First-principles data

sapphire (aluminum(III) oxide), calcium atom occupying an aluminum lattice site next to a carbon atom occupying an aluminum lattice site (Ca_Al–C_Al), charge -1, spin 1/2, about C1 symmetry, nucleus: O with 1 C at 1.34 Å, 2 Al at 1.89 to 2.10 Å and 1 Ca at 2.11 Å, 1.34 Å from the atom with the most spin / DD-PBE0 on HSE06 geometries / isotropic ¹⁷O hyperfine coupling a -41.4 MHz / axial ¹⁷O hyperfine coupling b (A∥ = a + 2b) -13.7 MHz / quadrupole coupling eQVzz/h of ¹⁷O -8.91 MHz / net spin on the atom (in its Voronoi cell) 0.069 electrons
monoclinic zirconium(IV) oxide (P2₁/c, #14), fluorine interstitial defect next to a fluorine atom occupying an oxygen lattice site (Fᵢ–F_O), charge -1, spin 1/2, on the O site with 3 Zr at a mean 2.09 Å, about C1 symmetry, nucleus: O with 4 Zr at 2.17 to 2.30 Å, 2.19 Å from the atom with the most spin / DFT-HSE06 / isotropic ¹⁷O hyperfine coupling a 2.26 MHz / axial ¹⁷O hyperfine coupling b (A∥ = a + 2b) -4.06 MHz / quadrupole coupling eQVzz/h of ¹⁷O -0.27 MHz / field-gradient asymmetry η 0.87 / net spin on the atom (in its Voronoi cell) 0.049 electrons / net p spin on the atom (in its PAW sphere) 0.008 electrons
β-Ga2O3 (C2/m), Hg on Ga's site, charge +1, spin 1, on the Ga site with 6 O at a mean 2.00 Å, about Cs symmetry, nucleus: O with 2 Ga at 1.83 Å and 1 Hg at 2.09 Å, 2.09 Å from the atom with the most spin / DFT-HSE06 / isotropic ¹⁷O hyperfine coupling a -33.6 MHz / axial ¹⁷O hyperfine coupling b (A∥ = a + 2b) -14.3 MHz / quadrupole coupling eQVzz/h of ¹⁷O 8.60 MHz / field-gradient asymmetry η 0.53 / net spin on the atom (in its Voronoi cell) 0.165 electrons / net s spin on the atom (in its PAW sphere) 0.009 electrons
α-quartz silicon(IV) oxide (P3₂21, #154), hafnium atom occupying a silicon lattice site next to a fluorine atom occupying an oxygen lattice site (Hf_Si–F_O), charge 0, spin 1/2, about C1 symmetry, nucleus: O with 2 Si at 1.62 Å, 1.62 Å from the atom with the most spin, the higher in isotropic coupling's size of 2 such / PBEsol on HSE06 geometries (remark: this charge is never the stable one) / isotropic ¹⁷O hyperfine coupling a -64.2 MHz / axial ¹⁷O hyperfine coupling b (A∥ = a + 2b) -16.7 MHz / quadrupole coupling eQVzz/h of ¹⁷O -4.54 MHz / net spin on the atom (in its Voronoi cell) 0.109 electrons
zircon-type hafnium(IV) silicate, nickel atom occupying a hafnium lattice site (Ni_Hf), charge -2, spin 1, about C2v symmetry, nucleus: O with 1 Si at 1.61 Å, 1 Hf at 2.06 Å and 1 Ni at 2.13 Å, 2.13 Å from the atom with the most spin, mean of 2 alike / DD-PBE0 on HSE06 geometries / isotropic ¹⁷O hyperfine coupling a -16.2 MHz / axial ¹⁷O hyperfine coupling b (A∥ = a + 2b) -4.25 MHz / quadrupole coupling eQVzz/h of ¹⁷O -3.26 MHz / net spin on the atom (in its Voronoi cell) 0.037 electrons
HfZrO4 (Pc), C on O's site next to Mg on Hf's site, polar orthorhombic phase, Hf and Zr in alternate (001) planes, charge -1, spin 1/2, on the O site with 2 Hf and 1 Zr at a mean 2.11 Å, about C1 symmetry, nucleus: O with 2 Zr at 2.10 to 2.21 Å, 1 Mg at 2.17 Å and 1 Hf at 2.18 Å, 2.75 Å from the atom with the most spin / r2SCAN on HSE06 geometries (remark: in a test radical the isotropic part was over 25% off the all-electron value) / isotropic ¹⁷O hyperfine coupling a -23.2 MHz / axial ¹⁷O hyperfine coupling b (A∥ = a + 2b) -6.19 MHz
orthorhombic hafnium(IV) oxide (Pca2₁, #29), vacancy on the oxygen sublattice next to a silicon atom occupying a hafnium lattice site (V_O–Si_Hf), charge -1, spin 1/2, on the O site with 3 Hf at a mean 2.10 Å, about C1 symmetry, nucleus: O with 3 Hf at 2.02 to 2.09 Å, 3.05 Å from the atom with the most spin / r2SCAN on HSE06 geometries (remark: the electron may be partly the host's own; in a test radical the isotropic part was over 25% off the all-electron value) / isotropic ¹⁷O hyperfine coupling a -14.2 MHz / axial ¹⁷O hyperfine coupling b (A∥ = a + 2b) -1.60 MHz
cubic yttrium sesquioxide (Ia-3, #206), native oxygen interstitial next to a native oxygen interstitial (Oᵢ–Oᵢ), charge +1, spin 1/2, about C1 symmetry, nucleus: O with 4 Y at 2.22 to 2.35 Å, 2.95 Å from the atom with the most spin / DFT-HSE06 / isotropic ¹⁷O hyperfine coupling a -2.29 MHz / axial ¹⁷O hyperfine coupling b (A∥ = a + 2b) -2.86 MHz / quadrupole coupling eQVzz/h of ¹⁷O 0.78 MHz / field-gradient asymmetry η 0.29 / net spin on the atom (in its Voronoi cell) 0.015 electrons / net p spin on the atom (in its PAW sphere) 0.014 electrons
cubic magnesium monoxide (Fm-3m, #225), nitrogen atom occupying an oxygen lattice site next to a boron atom occupying a magnesium lattice site (N_O–B_Mg), charge -1, spin 1/2, about Cs symmetry, nucleus: O with 5 Mg at 1.97 to 2.08 Å, 2.4 Å from the atom with the most spin, mean of 2 alike / r2SCAN on HSE06 geometries (remark: this charge is never the stable one; in a test radical the isotropic part was over 25% off the all-electron value) / isotropic ¹⁷O hyperfine coupling a -56.4 MHz / axial ¹⁷O hyperfine coupling b (A∥ = a + 2b) -5.81 MHz
rutile tin(IV) oxide (P4₂/mnm, #136), indium atom occupying a tin lattice site next to a gallium atom occupying a tin lattice site (In_Sn–Ga_Sn), charge -1, spin 1/2, about Cs symmetry, nucleus: O with 1 Ga at 2.13 Å, 1 Sn at 2.16 Å and 1 In at 2.28 Å, with the most spin / r2SCAN on HSE06 geometries (remark: in a test radical the isotropic part was over 25% off the all-electron value) / isotropic ¹⁷O hyperfine coupling a -95.0 MHz / axial ¹⁷O hyperfine coupling b (A∥ = a + 2b) -118 MHz
rutile GeO2 (P42/mnm), Al on Ge's site next to a vacancy of O, charge 0, spin 1/2, about C2v symmetry, nucleus: O with 3 Ge at 1.88 to 1.90 Å, 1.9 Å from the atom with the most spin, mean of 4 alike / DD-PBE0 on HSE06 geometries (remark: this charge is never the stable one) / isotropic ¹⁷O hyperfine coupling a -48.5 MHz / axial ¹⁷O hyperfine coupling b (A∥ = a + 2b) -4.96 MHz / quadrupole coupling eQVzz/h of ¹⁷O 8.01 MHz / net spin on the atom (in its Voronoi cell) 0.039 electrons
zincite (zinc monoxide), sulfur atom occupying an oxygen lattice site next to a copper atom occupying a zinc lattice site (S_O–Cu_Zn), charge +2, spin 1/2, about C1 symmetry, nucleus: O with 4 Zn at 1.94 to 1.98 Å, 4.84 Å from the atom with the most spin / PBEsol on HSE06 geometries / isotropic ¹⁷O hyperfine coupling a -4.66 MHz / axial ¹⁷O hyperfine coupling b (A∥ = a + 2b) -3.32 MHz / quadrupole coupling eQVzz/h of ¹⁷O 0.72 MHz / net spin on the atom (in its Voronoi cell) 0.020 electrons